Computed values

4H-Ag [P63/mmc], (10-10) surface | r²SCAN | γ_surf 0.96 J m-2; vs expt.: Ag (Fm-3m): mean surface energy 1.13 J/m² (solid-vapor interface)
Ag2Mg2F7 [Fd-3m], (111) surface | r²SCAN | γ_surf 0.50 J m-2
(0001) V2MnBaLi2O8 surface [P-3, #147] | r2SCAN+U | γ_surf 0.72 J m-2
Zn3BeTe4 [P-43m], (100) surface | r2SCAN+rVV10 | γ_surf 0.63 J m-2
(1 1 2) RhNiGe4 surface [P4/mmm, #123], no spin | r²SCAN | γ_surf 1.01 J m-2
Nb2Cr2C3 [C2/m], (201) surface | r²SCAN | γ_surf 1.99 J m-2
(3 2 1) W surface | r²SCAN | γ_surf 3.81 J m-2; vs expt.: W (bcc, Im-3m): mean surface energy 2.8 J/m²
(0 1 1) AlReSc surface [Imma, #74] | r²SCAN | γ_surf 1.91 J m-2